{"formula": "wurtzite CoO(0001) with 5.7 bridging OH per nm² (a model of cobalt's native oxide)", "case": "reaction O-H* + hexyne → O-(hexyne·H)* (hexyne = 3-hexyne), 1.40 nm² cell", "xc": "HSE06-D3(BJ)//r2SCAN+rVV10", "remark": "not checked against measurements", "energy change from isolated reactants to adsorbed products, surface annealed [eV]": -1.75}
{"formula": "bare (001) face of TiSi2 in the C54 structure (Strukturbericht notation)", "case": "reaction Mo(MeCp)(CO)2(NO) → O* + C8H7MoNO2* (Mo(MeCp)(CO)2(NO) = dicarbonyl(methylcyclopentadienyl)(nitrosyl)molybdenum), slab cell with a surface area of 1.57 nm²", "xc": "optB88-vdW//r2SCAN+rVV10", "remark": "not checked against measurements; other bonds change too; the slab has a lower form", "energy change from isolated reactants to adsorbed products, surface annealed [eV]": -6.89}